* Rh₃Ta₂ in Fdd2, (010) slab, 9.8-Å-thick slab: HSE06 hybrid DFT theoretical band gap 0.0 eV
* Cr₂NiS₄ in I4₁/amd, Cd replacing Ni, substitution level 1/4: WC (remark: doubtful) density of states within about 0.4 eV of the Fermi level 0.427 states/eV per atom, spin polarisation near the Fermi level 65.22 %, net spin moment of the cell 18.27 μB, largest spin moment on one atom 2.554 μB
* IrLiNa₂Cl₆ in R3, neutral H interstitial defect, simulation box of 40 atoms: DFT (PBEsol) net spin moment of the cell 1 μB
* Al₅Cu₂Ni₂Ru, (110) slab, ≈8-Å-thick layer with the outermost Al substituted by Pt, indices in the ordered crystal's lattice basis: DFT (PBEsol) mean distance to the nearest neighbour 2.466 Å, height between the outermost atoms 6.887 Å, distance from a replaced site to the nearest atom of the rest of the film 2.495 Å
* CaAg2SiSe4 in I222, (100) surface, 3.5 Å film: r2SCAN+D3(BJ) electron affinity 3.5 eV
* Fe₂Ti₂Zr₂As₃ in Amm2: DFT-LDA (remark: doubtful: it includes the strain energy of another functional's geometry) formation energy -0.9 eV/atom
* Zn2TaNb3N8 in R-3m: r2SCAN meta-GGA formation energy -0.9 eV/atom
* Hf₅S₆Se₄ in C2/m, ultrathin sheet, layer count 1: rVV10 (remark: doubtful) electron effective mass 0.49 m_e
* Au₂KAsSe₄ in I222: HSE06 hybrid DFT theoretical band gap 1.3 eV
* PdZr₂Si₂ in Immm, (100) slab, 5.7-Å-thick slab: HISS (remark: doubtful: it includes the strain energy of another functional's geometry) surface energy 2.3 J/m2
* Ca6Mg2N in Fm-3m, (111) surface, 11.8 Å film: r2SCAN meta-GGA density of states within about 0.2 eV of the Fermi level 0.867 states/eV per atom
* Na₂SO₃ in P-3, neutral vacancy on the Na sublattice (site 3 of 3), simulation box of 36 atoms: DFT-LDA net spin moment of the cell 1 μB, largest spin moment on one atom 0.437 μB
* Bi₄Sc₂Ba₃ in C2/m, (110) slab, 13.8-Å-thick slab: DFT (PBEsol) electron affinity 3.0 eV
* SnSi₆ in C2/m, neutral vacancy on the Si sublattice (site 2 of 6), simulation box of 42 atoms: r2SCAN meta-GGA mean outward shift of the defect site's first shell of neighbours -0.500 Å, largest shift of a host atom 1.581 Å
* D03 Mn₃Si, Be replacing Mn (next to 8 Mn), substitution level 1/24: r2SCAN meta-GGA (remark: doubtful: the cells may be in different spin or electronic states, so their differences needn't come from the stated change) density of states within about 0.4 eV of the Fermi level 0.612 states/eV per atom, spin polarisation near the Fermi level -7.74 %, net spin moment of the cell 25.03 μB, largest spin moment on one atom 2.637 μB
* Mo3Co3Al2 in R32, (10-10) surface, 4.0 Å film: SOGGA (remark: doubtful: it includes the strain energy of another functional's geometry) surface energy 2.6 J/m2